With r²SCAN+rVV10, we obtain for the (100) surface of Eu2CdAs2 [Cmc21] (ending in Eu2CdAs2 over Eu2CdAs2) a change in distance of the outermost Cd atoms from the slab midplane on relaxation of -0.01 angstrom.